{"formula": "Ta3HfC4 (tantalum hafnium carbide)", "sg": "Pmmm, orthorhombic", "case": "keeping the Ta3TiC4 lattice", "xc": "r2SCAN meta-GGA", "λ_ep": 0.708, "average distance an electron travels between collisions at 300 K [nm]": 5.324}
{"formula": "La4Si3GeO14", "sg": "Pm", "xc": "r2SCAN meta-GGA", "electron effective mass [m₀]": 0.64}